DFT results

B substituting for C (next to 1 Al and 3 W) in WAlC2 (space group P3m1) (1 in 18) was studied in rMS-RPBEl (remark: doubtful: it includes the strain energy of another functional's geometry), where its energy of substitution equals 0.50 eV.

Within r²SCAN, Sr2IrNiO6 (space group I4/m, tetragonal) is found to have a maximum atom-resolved spin moment of 1.773 Bohr magnetons.